DFT results

| crystal | space group | functional | reflectance at a wavelength of 450 nm [%] | reflectance at a wavelength of 550 nm [%] | reflectance at a wavelength of 633 nm [%] | reflectance at a wavelength of 650 nm [%] |
|---|---|---|---|---|---|---|
| tetragonal NiHo4B14 | P4/mnc, no. 128 | DFT-r2SCAN | 35 | 46 | 47 | 48 |
| ThSiTe | I4/mmm | r2SCAN+rVV10 | 48 | 40 | 36 | 36 |
| ScCu2In | P63/mmc | DFT-r2SCAN | 45 | 46 | 45 | 44 |
| Al$_2$IrSr | R$\bar{3}$m | DFT-r2SCAN | 43 | 54 | 58 | 58 |
| Cu$_2$Pd | C2/m | DFT-r2SCAN | 55 | 61 | 65 | 66 |
| Ca2Pt2InGa3 | Cm | DFT-r2SCAN | 51 | 51 | 55 | 56 |
| Mg6Zn7 | R-3m | DFT-r2SCAN | 83 | 84 | 83 | 83 |
| Ni$_3$Ca$_2$B$_6$ | Cmmm | DFT-r2SCAN | 49 | 56 | 57 | 57 |
| CsCl-type AuSc | - | DFT-r2SCAN | 28 | 28 | 48 | 50 |
| PtHgCl$_5$ | C2/c | r2SCAN+rVV10 | 20 | 16 | 14 | 14 |
| Au$_3$Y$_2$Si | Pmm2 | DFT-r2SCAN | 40 | 52 | 56 | 56 |
| BaSr3Pt8 | R3m | DFT-r2SCAN | 47 | 62 | 63 | 63 |
| Rh$_2$NiCoLa$_8$ | Cmmm | DFT-r2SCAN | 43 | 49 | 58 | 59 |
| Ru$_2$CaSb$_3$ | Cmcm | DFT-r2SCAN | 46 | 47 | 46 | 46 |
| GaIr$_4$La$_2$P$_3$ | P$\bar{4}$m2 | DFT-r2SCAN | 42 | 44 | 47 | 48 |
| Al$_2$Ir$_2$CoMnV$_2$ | P$\bar{4}$m2 | DFT-r2SCAN | 53 | 48 | 47 | 48 |
| Ni$_6$Sr$_3$Sb$_4$P$_2$ | Immm | DFT-r2SCAN | 37 | 46 | 49 | 51 |
| NbCuSe$_2$ | P2$_1$/m | DFT-r2SCAN | 40 | 35 | 34 | 34 |
| Ga$_4$PtNiSc$_2$ | Amm2 | DFT-r2SCAN | 49 | 51 | 54 | 54 |
| IrRh$_5$Mo$_2$ | Amm2 | DFT-r2SCAN | 72 | 67 | 67 | 66 |
| filled skutterudite Os$_4$NdP$_{12}$ | - | DFT-r2SCAN | 42 | 41 | 45 | 46 |
| Al$_5$Mg$_3$ | P6$_3$/mmc | DFT-r2SCAN | 84 | 83 | 85 | 85 |
| Cu2NiSi | I-4m2 | DFT-r2SCAN | 51 | 48 | 52 | 53 |
| Pt$_3$Si | P2$_1$/m | DFT-r2SCAN | 49 | 54 | 58 | 59 |
| CuMg$_{15}$ | P$\bar{6}$m2 | DFT-r2SCAN | 90 | 91 | 91 | 91 |
| ZnZr$_2$Si | P2$_1$/m | DFT-r2SCAN | 43 | 43 | 45 | 46 |
| SnAuPr | P6$_3$/mmc | DFT-r2SCAN | 37 | 47 | 51 | 53 |
| Zn$_3$Cu$_2$Hf$_3$ | P$\bar{6}$2m | DFT-r2SCAN | 55 | 57 | 61 | 61 |
| AgBaGe$_2$ | Cmcm | DFT-r2SCAN | 42 | 43 | 47 | 48 |
| RuMnNbSi | F$\bar{4}$3m | DFT-r2SCAN | 57 | 58 | 58 | 58 |
| MoTiN$_2$ | P4/mmm | DFT-r2SCAN | 65 | 76 | 77 | 78 |
| Mg$_5$LaP$_4$ | P$\bar{3}$m1 | DFT-r2SCAN | 30 | 26 | 23 | 22 |